Computed values

1. one manganese atom on free-standing monolayer 1H-TaS2 with oxygen in place of one sulfur of the upper face, where it lands from above: rev-vdW-DF2 (remark: the spin state depends on the k-mesh) Hirshfeld moment of Mn 3.77 μB, net spin moment 4.3 μB
2. Co (P63/mmc), Mn on Co's site at the basal ⟨a⟩ edge dislocation, Burgers vector 1/3⟨11-20⟩, line along ⟨1-100⟩, glide plane (0001), one defect per 8.7 Å of line: RPBE (remark: the guest's moment changes sign between sites or methods) Hirshfeld moment of Mn (in the bulk) 2.95 μB